Computed values

1. BaCaCuGe (R3m, rhombohedral): PBEsol bulk resistivity at room temperature 93.8 micro-ohm cm
2. Ti3C2 (R-3m, rhombohedral): PBEsol bulk resistivity at room temperature 17.2 micro-ohm cm
3. Rh7Pt (Fm-3m): PBEsol bulk resistivity at room temperature 5.5 micro-ohm cm
4. HfZrN (P3m1, trigonal): r2SCAN bulk resistivity at room temperature 57.6 micro-ohm cm
5. VNb4 (R-3m, rhombohedral): r2SCAN bulk resistivity at room temperature 38.9 micro-ohm cm
6. ordered Ba0.5Sr0.5PdZn (P-3m1, trigonal): r2SCAN bulk resistivity at room temperature 15.5 micro-ohm cm
7. HfCuSn (P-6m2): r2SCAN bulk resistivity at room temperature 84.3 micro-ohm cm
8. CaRu2GeAs (I4mm, tetragonal): PBEsol bulk resistivity at room temperature 27.9 micro-ohm cm
9. Ni2CuGa4 (I4/mmm, tetragonal): r2SCAN bulk resistivity at room temperature 12.5 micro-ohm cm
10. RuAu (P-3m1, trigonal): r2SCAN bulk resistivity at room temperature 16.1 micro-ohm cm
11. NbW2CN2 (Amm2): r2SCAN bulk resistivity at room temperature 28.6 micro-ohm cm
12. Y2ZnSb (Amm2, orthorhombic): r2SCAN bulk resistivity at room temperature 42.5 micro-ohm cm
13. CaAgGa3 (I-4m2, tetragonal): PBEsol bulk resistivity at room temperature 16.3 micro-ohm cm
14. Ca2CuAl3 (R-3m, rhombohedral): r2SCAN bulk resistivity at room temperature 16.1 micro-ohm cm
15. Ti4In2CO (P-3m1): r2SCAN bulk resistivity at room temperature 60.6 micro-ohm cm
16. Ti5Rh3 (Im-3m, cubic): PBEsol bulk resistivity at room temperature 49.0 micro-ohm cm
17. NbMo2Si6 (C222, orthorhombic): PBEsol bulk resistivity at room temperature 39.3 micro-ohm cm
18. MgTiAu2 (P63/mmc, hexagonal), lattice parameters set to MgScAu2 values: PBEsol (remark: doubtful) bulk resistivity at room temperature 125.3 micro-ohm cm
19. Zr3HfCN3 (Amm2): r2SCAN bulk resistivity at room temperature 15.4 micro-ohm cm
20. Au3Ag3Sn2 (P-6m2, hexagonal), lattice parameters set to Ni3Ag3Sn2 values: r2SCAN bulk resistivity at room temperature 6.4 micro-ohm cm
21. YHfB4 (P6/mmm, hexagonal), (1+1) SL: PBEsol bulk resistivity at room temperature 7.6 micro-ohm cm
22. YTa2Ga4 (I4/mmm, tetragonal): r2SCAN bulk resistivity at room temperature 31.0 micro-ohm cm
23. TiRu7 (Cmm2): PBEsol bulk resistivity at room temperature 26.1 micro-ohm cm
24. YRu2GeP (I4mm, tetragonal): PBEsol bulk resistivity at room temperature 13.5 micro-ohm cm
25. Mg3RhAg2 (P4/mmm, tetragonal): PBEsol bulk resistivity at room temperature 5.5 micro-ohm cm
26. TiSnTe (P4/nmm, tetragonal): r2SCAN (remark: doubtful) bulk resistivity at room temperature 61.3 micro-ohm cm
27. Ta3Al2 (P4/mbm, tetragonal): PBEsol bulk resistivity at room temperature 17.4 micro-ohm cm
28. Y3TaN4 (Cmmm, orthorhombic), lattice parameters set to Sc3TaN4 values: r2SCAN bulk resistivity at room temperature 11.1 micro-ohm cm
29. Ta3C2 (R-3c, rhombohedral): PBEsol bulk resistivity at room temperature 44.1 micro-ohm cm
30. ZrMoGe2Sb2 (P4mm): PBEsol bulk resistivity at room temperature 63.2 micro-ohm cm
31. Zr4InN2S (P-6m2, hexagonal), lattice parameters set to Zr4InC2S values: PBEsol bulk resistivity at room temperature 33.5 micro-ohm cm
32. Sc3PtZn2 (P-3m1, trigonal): PBEsol bulk resistivity at room temperature 46.0 micro-ohm cm